Calculated properties

When tetrakis(dimethylamido)hafnium adsorbed on a full inhibitor layer of dichlorodimethylsilane (bound by SiMe2Cl2 + H* → SiC2H6Cl* + HCl; 2.8 per nm²) on amorphous SiO2 with 4.1 OH per nm² (1.45 nm² cell) is calculated with r2SCAN+rVV10 (remark: one patch of a glass that a learned potential made; the slab has a lower form), the shortest distance from the molecule's Hf to an inhibitor's H is 3.03 Å, the height of the precursor's Hf above the undisturbed layer's top heavy atom is 2.5 Å and the net Bader charge of the adsorbed molecule is 0.01 e.
We ran r2SCAN+rVV10 on tetrakis(dimethylamido)hafnium adsorbed on a full inhibitor layer of acetylacetone (enol) (bound by Hacac → C5H7O2* + ½ H2; 3.4 per nm²) on bare TiN(100) (1.78 nm² cell) (remark: its electronic state is in doubt) and found that its shortest distance from the molecule's Hf to an inhibitor's H is 3.26 Å, its height of the precursor's Hf above the undisturbed layer's top heavy atom is 3.8 Å and its net Bader charge of the adsorbed molecule is 0.01 e.
We ran r2SCAN+rVV10 on HfCl4 adsorbed on a full inhibitor layer of butanethiol (bound by BuSH → C4H9S* + ½ H2; 6.1 per nm²), less one molecule per cell, on pristine Cu(111) (simulation cell cross-section 1.48 nm²) and found that its shortest distance from the molecule's Hf to an inhibitor's H is 3.04 Å, its height of the precursor's Hf above the undisturbed layer's top heavy atom is 1.5 Å and its net Bader charge of the adsorbed molecule is 0.01 e.
When tetrakis(tert-butoxo)hafnium adsorbed on a full inhibitor layer of butanethiol (bound by BuSH → C4H9S* + ½ H2; 5.7 per nm²), less one molecule per cell, on pristine Ru(0001) (simulation cell cross-section 1.57 nm²) is calculated with r2SCAN+rVV10, the shortest distance from the molecule's Hf to an inhibitor's H is 3.46 Å, the height of the precursor's Hf above the undisturbed layer's top heavy atom is 3.4 Å and the net Bader charge of the adsorbed molecule is 0.01 e.